Calculated properties

Ti₂PBi (space group P6₃/mmc), Te_{P} defect, 1 of 8 replaced
functional: DFT-LDA
remark: doubtful: it includes the strain energy of another functional's geometry
ΔE_sub: 1.88 eV

Rb₂Cu₂TiTe₄ (space group C222), Se_{Te} defect, 1 of 16 replaced
functional: r²SCAN+rVV10
remark: doubtful: it includes the strain energy of another functional's geometry
ΔE_sub: -0.56 eV

Zn3Ga2Ge3N8 (space group Cmm2), Pb substituting for Ga (site 1 of 2), 1 in 4
functional: SG4
remark: doubtful: it includes the strain energy of another functional's geometry
ΔE_sub: 3.52 eV

Hf2Ti6C5 (space group Cm), Mo substituting for Hf (4-fold site), 1 in 4
functional: HSE06 hybrid DFT
ΔE_sub: 0.64 eV

Cs₂K₂OsO₄ (space group C2/m), Sb_{Os} defect, 1 of 4 replaced
functional: SCAN+rVV10
remark: doubtful: it includes the strain energy of another functional's geometry
ΔE_sub: 0.48 eV

BiNbO4 (space group P-1), Ta substituting for Nb (site 2 of 2), 1 in 4
functional: r2SCAN meta-GGA
ΔE_sub: -0.68 eV

Sr₂AgCu₃As₄ (space group C222), Au_{Cu} defect (4-fold site), 1 of 9 replaced
functional: DFT (PBEsol)
ΔE_sub: -0.13 eV

Cd₃Hg₂Se₅ (space group Cm), Sb_{Se} defect (site 3 of 5), 1 of 15 replaced
functional: DFT-LDA
remark: doubtful: it includes the strain energy of another functional's geometry
ΔE_sub: 2.10 eV

Ga₂Ti₂O₇ (space group P2₁/c), Al_{Ga} defect, 1 of 8 replaced
functional: r²SCAN+D3(BJ)
remark: doubtful: it includes the strain energy of another functional's geometry
ΔE_sub: -2.94 eV

tetragonal lanthanum vanadate, Se_{V} defect, 1 of 8 replaced
functional: rMS-RPBEl
remark: doubtful: it includes the strain energy of another functional's geometry
ΔE_sub: 8.20 eV

In4Al3Sb7 (space group Imm2), Hg substituting for In (site 2 of 2), 1 in 8
functional: DFT (PBEsol)
ΔE_sub: 0.67 eV

Y₂Pd₄InGe₃ (space group C222), Ta_{Y} defect, 1 of 6 replaced
functional: r2SCAN meta-GGA
ΔE_sub: 3.32 eV

Y₃SnTe₂ (space group C2/c), I_{Te} defect (site 2 of 2), 1 of 12 replaced
functional: r2SCAN meta-GGA
ΔE_sub: 1.27 eV

Nb₁₃Rh₃ (space group Amm2), Pt_{Rh} defect (next to 11 Nb and 3 Rh), 1 of 6 replaced
functional: PET-OMAD-S (machine-learned potential)
ΔE_sub: -0.45 eV

BaP₁₀ (space group Cmc2₁), Pb_{P} defect (site 6 of 8), 1 of 60 replaced
functional: r2SCAN meta-GGA
ΔE_sub: 1.45 eV

Ba3CaNi (space group R-3m), Cu substituting for Ni, 1 in 7
functional: r2SCAN meta-GGA
ΔE_sub: -0.10 eV

ZrSn₃S₄Se₄ (space group Cm), In_{Sn} defect (next to 2 S and 4 Se), 1 of 6 replaced
functional: DFT-LDA
remark: doubtful: it includes the strain energy of another functional's geometry
ΔE_sub: 0.29 eV

Al₂GeSe (space group I-42d), I_{Se} defect, 1 of 10 replaced
functional: r2SCAN meta-GGA
ΔE_sub: 2.43 eV

D022 TaPd3 (space group I4/mmm), Nb substituting for Ta, 1 in 9
functional: r2SCAN meta-GGA
ΔE_sub: 0.16 eV

A15 Ta₃Au, Nb_{Ta} defect, 1 of 24 replaced
functional: r2SCAN meta-GGA
ΔE_sub: -0.12 eV

Hg₇Se₂Te₅ (space group P1), substitutional vanadium impurity at the Hg site (site 5 of 7), 1 of 14 replaced
functional: BEEF-vdW
remark: doubtful: it includes the strain energy of another functional's geometry
ΔE_sub: -0.09 eV

KLaGeSe₄ (space group P2₁), Cl_{Se} defect (site 4 of 4), 1 of 16 replaced
functional: r²SCAN+rVV10+SOC
remark: doubtful: it includes the strain energy of another functional's geometry
ΔE_sub: 0.00 eV

beta-iron disilicide, Zr_{Fe} defect (site 2 of 2), 1 of 16 replaced
functional: DFT (PBEsol)
remark: doubtful: two programs disagree under PBEsol
ΔE_sub: 3.38 eV

TiWRu₃Co₃ (space group P-4m2), Zr_{Ti} defect, 1 of 4 replaced
functional: HSE06 hybrid DFT
ΔE_sub: 0.28 eV

Ba₂Ag₂Se₃ (space group P-1), Cd_{Ag} defect (site 2 of 2), 1 of 8 replaced
functional: r²SCAN+rVV10
remark: doubtful: it includes the strain energy of another functional's geometry
ΔE_sub: 0.64 eV

AlB2-type zirconium diboride, Rh_{Zr} defect, 1 of 8 replaced
functional: DFT (PBEsol)
ΔE_sub: 4.29 eV

MgCu2O3 (space group Pmmn), P substituting for Mg, 1 in 8
functional: SevenNet-l3i5 (machine-learned potential)
ΔE_sub: 2.38 eV

La2Pd4ZnAl3 (space group C222), Tl substituting for Al (4-fold site), 1 in 9
functional: r²SCAN+SOC
remark: doubtful: it includes the strain energy of another functional's geometry
ΔE_sub: 0.66 eV

BaYB₁₂ (space group Fm-3m), La_{Ba} defect, 1 of 4 replaced
functional: DFT (PBEsol)
ΔE_sub: -0.77 eV

AlB2-type vanadium diboride, Ga_{B} defect, 1 of 16 replaced
functional: optB88-vdW
remark: doubtful: it includes the strain energy of another functional's geometry
ΔE_sub: 4.36 eV

Mo₇RuN₈ (space group P3m1), F_{N} defect (site 4 of 4), 1 of 16 replaced
functional: r²SCAN+D3(BJ)-ATM
ΔE_sub: 0.44 eV

kesterite Cu2ZnGeS4 (space group I-4), Ta substituting for Ge, 1 in 4
functional: HSE06 hybrid DFT
remark: doubtful: it includes the strain energy of another functional's geometry
ΔE_sub: -0.44 eV